Within r²SCAN, MoVTa(0 1 1) surface in Imma, No. 74 is found to have a surface energy of 3.38 J/m2.